First-principles data

Within PBEsol, the (10-10) surface of Ca2SnTe3 [P-3m1] (11.6 Å film) is found to have a calculated band gap of 0.79 eV.

Within HISS, the AlGaS3(0 1 0) surface [Pnma] (3.6 Å thick film) is found to have a calculated band gap of 4.28 eV.

A (0001)-oriented film of NbNi3 (~13 Å thick) was studied in vdW-DF, where its calculated band gap equals 0.00 eV.

Within HSE06, Ga2SSi [I-42d] is found to have a calculated band gap of 2.14 eV.